DFT-r2SCAN gives a neutral Ag vacancy defect in TiAgNa$_2$Cl$_6$ [No. 163] (Ag-rich growth conditions) an E$_f$ of -0.07 eV.
DFT-r2SCAN gives a neutral N vacancy defect in HfScMgN$_3$ [No. 44] (N-rich growth conditions) an E$_f$ of 3.51 eV.
DFT-HSE06 gives a neutral O vacancy defect in LaIn$_3$B$_4$O$_{12}$ [No. 148] (O-rich growth conditions) an E$_f$ of 5.51 eV.
DFT-HSE06 gives a neutral O vacancy defect in TaBiNa$_6$O$_8$ [No. 3] (O-rich growth conditions) an E$_f$ of 1.95 eV.
r²SCAN+rVV10 gives a neutral Y vacancy defect in BeY$_2$Te$_4$ [No. 62] (Y-rich growth conditions) an E$_f$ of 6.52 eV.
DFT-r2SCAN predicts that a neutral Ga vacancy defect in Ga$_2$Rh$_3$Mg [No. 164] (Ga-rich growth conditions) has an E$_f$ of 3.54 eV.
r²SCAN+rVV10 predicts that a neutral As vacancy in (As2H4)(H2S)6(As4S4)4 [P-1] (As-rich) has an E$_f$ of 0.79 eV.
r²SCAN+U predicts that a neutral Ni vacancy defect in Ni$_2$MgO$_3$ [No. 71] (Ni-rich growth conditions) has an E$_f$ of 3.87 eV.